With HSE06, we obtain for a neutral Mg-on-Sc antisite in MgSc2Hf (P4/mmm) (48-atom cell) a density of states within about 0.4 eV of the Fermi level of 0.675 states/eV per atom.
Calculations on Cr-site vanadium in LaCrFeP₂ (I-4m2, no. 119) (1 in 5) with HSE03 yield a density of states within about 0.4 eV of the Fermi level of 0.347 states/eV per atom, a spin polarisation near the Fermi level of -2.69 %, a net spin moment of the cell of 18.95 μB and a largest spin moment on one atom of 2.161 μB.
Calculations on Rh-site Pt in TaRhCu₄ (F-43m, no. 216) (1 in 4) with r2SCAN yield a density of states within about 0.4 eV of the Fermi level of 0.399 states/eV per atom.
With HSE06, we obtain for O-site N (3-fold site) in CaPt₂AuO₆ (C2/m, no. 12) (1 in 18) a density of states within about 0.4 eV of the Fermi level of 0.142 states/eV per atom.
Calculations on Ni-site Cu (site 2 of 4) in Pt₃PdNi₄ (P4mm, no. 99) (6.25% Cu) with PBEsol yield a density of states within about 0.4 eV of the Fermi level of 1.475 states/eV per atom, a spin polarisation near the Fermi level of -37.54 %, a net spin moment of the cell of 15.71 μB and a largest spin moment on one atom of 0.828 μB.
Calculations on Ag₉PdCu₆ (C2/m, no. 12) (far pair) with r²SCAN+SOC (remark: doubtful) yield a density of states within about 0.4 eV of the Fermi level of 0.256 states/eV per atom.
Calculations on TiTaWAl (F-43m, no. 216) with r2SCAN yield a density of states within about 0.4 eV of the Fermi level of 0.546 states/eV per atom.
Calculations on a neutral Zn vacancy (site 1 of 2) in MgAgZn2 (I-4m2) (32-atom cell) with HSE06 (remark: doubtful) yield a density of states within about 0.4 eV of the Fermi level of 0.221 states/eV per atom.
Calculations on Co-site Fe in ZrTaCoSi₂ (I-4m2, no. 119) (1 in 5) with HSE06 yield a density of states within about 0.4 eV of the Fermi level of 0.345 states/eV per atom, a spin polarisation near the Fermi level of 9.08 %, a net spin moment of the cell of 11.24 μB and a largest spin moment on one atom of 2.892 μB.
Calculations on Sr-site Ca (next to 1 Au and 2 Pd) in Sr₈Pd₅Au (I-4, no. 82) (1 in 16) with r²SCAN+SOC yield a density of states within about 0.4 eV of the Fermi level of 0.462 states/eV per atom.
Calculations on a neutral W-site vacancy in Nb₆WZn (I4/mmm, no. 139) (32-atom cell) with HSE06 yield a density of states within about 0.4 eV of the Fermi level of 0.837 states/eV per atom.
Calculations on a neutral Au-on-Ni antisite in AuNiBi2 (P-3m1) (36-atom cell) with LDA (remark: doubtful) yield a density of states within about 0.4 eV of the Fermi level of 0.475 states/eV per atom.